First-principles data

Formula	Symmetry	System	Theory	Remark	Result	experimental value
Ni$_{3}$Ta	Pm$\bar{3}$n	Va$_{\mathrm{Ta}}^{0}$ center, 32-atom cell	r2SCAN meta-GGA	-	average DOS within approximately ±0.4 eV of the Fermi level 0.902 states/eV per atom	-
Sn$_{3}$Ge$_{2}$Se$_{10}$	P$\bar{3}$m1	Ge$_{\mathrm{Se}}^{0}$ center (site 1 of 5), 45-atom cell	rVV10	-	average DOS within approximately ±0.4 eV of the Fermi level 0.460 states/eV per atom	-
Zn$_{5}$CdS$_{6}$	Cm	Va$_{\mathrm{Zn}}^{0}$ center (site 4 of 5), 24-atom cell, from the pure elements	MACE-MPA-0 (machine-learned potential)	-	defect formation enthalpy ΔH$_{f}$ 3.53 eV	-
Zr$_{2}$Si	I4/mcm	Co$_{\mathrm{Si}}$ center, 1 in 8	BEEF-vdW	-	substitutional energy 2.11 eV	-
ZnMgSr$_{2}$	P4/mmm	Li$_{\mathrm{Zn}}$ center, 10% Li	HSE06 hybrid DFT	-	average DOS within approximately ±0.4 eV of the Fermi level 0.716 states/eV per atom	-
In$_{3}$NiCa$_{3}$Ge$_{2}$	P$\bar{6}$2m	(10$\bar{1}$0) facet, 12.6 Å film	r2SCAN+rVV10	-	average DOS within approximately ±0.2 eV of the Fermi level 0.504 states/eV per atom	-
Y3MnAl3Si2	P-62m	-	r2SCAN meta-GGA	not the ground state; doubtful	elastic tensor component C$_{44}$ 96.88 GPa; orbital magnetic moment μ$_{L}$ of the most magnetic species 0.007 μB; polycrystalline Poisson's ratio ν (Hill average) 0.183; longitudinal acoustic velocity (polycrystalline average) 6.537 km s⁻¹; speed of sound (shear waves, polycrystal) 4.072 km s⁻¹; θ$_{D}$ from elastic constants 497.9 K	-
In3Al2PAs4	Imm2	Sn substituting for As (site 4 of 4), 1 in 20	WC	doubtful	total magnetization of the cell 0.256 μB; max. atomic spin moment m$_{s}$ 0.030 μB	-
thortveitite-type Sc$_{2}$Ge$_{2}$O$_{7}$	-	Se$_{\mathrm{Ge}}$ center, 1 in 8	HSE06 hybrid DFT	-	unit-cell parameter a 6.537 angstrom; cell parameter along the b axis 8.683 angstrom; unit-cell edge length c 4.976 angstrom; lattice volume change on a per-atom basis 1.315 %	-
chalcopyrite GaCuS$_{2}$	I$\bar{4}$2d	Na$_{\mathrm{Cu}}$ center, 1 in 10	HSE06 hybrid DFT	-	computed largest energy gap near the Fermi level 2.195 eV; computed ε(lowest unoccupied) − ε(highest occupied) 2.195 eV	undoped GaCuS2 (chalcopyrite, I-42d): band gap = 2.43 eV (300 K)
AlIn$_{3}$Sc$_{4}$N$_{8}$	Pmm2	C$_{\mathrm{N}}$ center (site 3 of 6), 1 in 16	r2SCAN meta-GGA	-	unit-cell parameter a 3.205 angstrom; cell parameter along the b axis 6.442 angstrom; unit-cell edge length c 8.973 angstrom; mean distance between the dopant and its 6 nearest neighbours 2.277 angstrom; lattice volume change on a per-atom basis 0.698 %	-
Y$_{8}$SiAs$_{4}$S$_{3}$	R$\bar{3}$m	Bi$_{\mathrm{As}}$ center (site 1 of 2), 1 in 8	DFT (PBEsol)	-	average DOS within approximately ±0.4 eV of the Fermi level 0.249 states/eV per atom	-
ZrHf$_{3}$CN$_{2}$	R3m	Cl$_{\mathrm{N}}$ center (next to 6 Hf), 1 in 8	MS-PBEl	-	average DOS within approximately ±0.4 eV of the Fermi level 0.410 states/eV per atom	-
Au$_{4}$YCa$_{3}$	Im$\bar{3}$m	O$_{\mathrm{i}}^{0}$ center, 32-atom cell, from the pure elements	MACE-MPA-0 (machine-learned potential)	-	defect formation enthalpy ΔH$_{f}$ -3.52 eV	-
NiMoP	P$\bar{6}$2m	-	DFT (PBEsol)	-	computed energy gap 0.00 eV	band gap = 0 eV (Fe2P type, a metal, no gap)
SnIr$_{2}$Ba$_{2}$Si	P4mm	Bi$_{\mathrm{Sn}}$ center, 1 in 4	DFT-LDA	doubtful: it includes the strain energy of another functional's geometry	substitutional energy 1.10 eV	-
Ga$_{2}$Cu$_{2}$NiPdZr$_{2}$	P$\bar{4}$m2	Va$_{\mathrm{Ni}}^{0}$ center, 32-atom cell, from the pure elements	GAM	doubtful: it includes the strain energy of another functional's geometry	defect formation enthalpy ΔH$_{f}$ 1.85 eV	-
Ni$_{2}$CoMoSi$_{5}$	I$\bar{4}$m2	Ti$_{\mathrm{Mo}}$ center, 1 in 5	r2SCAN meta-GGA	-	average DOS within approximately ±0.4 eV of the Fermi level 0.373 states/eV per atom	-
RaWF6	R-3m	-	DFT (PBEsol)	doubtful: it relaxed to a cell whose proportions differ from the given one's by over 8%	incompressibility 51 GPa	-
Pd$_{3}$IrNb$_{4}$Si$_{4}$	Pm	Mo$_{\mathrm{Nb}}$ center (site 3 of 4), 1 in 8	HSE06 hybrid DFT	-	substitutional energy 1.14 eV	-
Cu$_{3}$Ni$_{2}$Y$_{2}$	C2/m	(100) facet, 8.8 Å film	HISS	-	computed energy gap 0.00 eV	-
CuPdV$_{2}$	P4/mmm	-	DFT-LDA	-	average DOS within approximately ±0.4 eV of the Fermi level 1.048 states/eV per atom	-
Tl$_{2}$Se$_{5}$	C2/m	(010) facet, 12.3 Å film	DFT (PBEsol)	-	EA 4.53 eV	-
Al$_{5}$Cu$_{2}$CoRu$_{2}$	P4mm	Ni$_{\mathrm{Co}}$ center, 1 in 4	DFT (PBEsol)	-	spin polarization P close to the Fermi level -1.01 %; max. atomic spin moment m$_{s}$ 0.383 μB	-